When an I atom (bonded to Si) of intact adsorbed SiI4 on 0.25 ML O(hcp)/Ru(0001)-(2×2) (θ = 0.99 nm⁻²) is calculated with RPBE ΔSCF on r2SCAN+rVV10 geometries (remark: its lab check passed, but had no case like this; at best metastable, as a reacted form is lower; a charge-transfer final state, so the main line may lie higher), the core-level I 3d5/2 binding energy (from the Fermi level, calibrated to one measured line) is 619.28 eV.
When an I atom (bonded to 2 In of the surface) of reacted SiH2I2 (split into H2ISi (on O) and I (on In)) on bixbyite In2O3 exposing an adsorbate-free (111) plane (θ = 0.56 nm⁻²) is calculated with PBEsol ΔSCF on r2SCAN+rVV10 geometries (remark: its lab check passed, but had no case like this; other products may be lower), the core-level I 3d5/2 binding energy (from the vacuum level of the adsorbate-free surface, calibrated to one measured line) is 624.62 eV.